Calculated properties

crystal  symmetry  functional  remark  E_form [eV atom⁻¹]
ordered FeSe0.5Te0.5  P-6m2  BLYP  doubtful: it includes the strain energy of another functional's geometry  0.19